Calculated properties

BaCuP2O7 (P-1, No. 2), (001) surface plane, BaO termination above PO2 / DFT-r2SCAN / displacement of surface oxygen atoms away from the middle of the slab 0.12 Å / displacement of surface barium atoms away from the middle of the slab -0.47 Å